HfMoZrCN₂ [Cmcm, #63], under 4 GPa pressure by DFT-PBEsol -> mean atomic volume 11.1 Å^3/atom
Mg₄ZnCd₃In₄ [P4̄3m, #215] by hybrid DFT (HSE06) -> density of states N(E) averaged over approximately E_F ± 0.4 eV 0.331 states/eV per atom
Sr₂Ta₂O₇ [Cmcm, #63], [100], [001] shear strain component = +1.12% by hybrid DFT (HSE06) -> calculated smallest direct gap 4.420 eV; vs expt.: unstrained Sr2Ta2O7 (Cmcm): band gap = 4.5 eV
K₃BrI₂ [P3̄m1, #164] by DFT (r2SCAN) -> lowest q = 0 optical phonon frequency ν_opt (minus sign if imaginary) 44.90 cm-1
Cd₄S₃Te [Cm, #8] by DFT-PBEsol -> mean atomic volume 26.9 Å^3/atom
ZrCd₂ [Fddd, #70] by hybrid DFT (HSE06) -> density of states N(E) averaged over approximately E_F ± 0.2 eV 0.635 states/eV per atom
GaAl₄N₅ [I4̄, #82] by RS-DDH -> calculated band-gap energy 5.01 eV
MoRu2 [C2/c] by r²SCAN+rVV10 -> mean atomic volume 14.1 Å^3/atom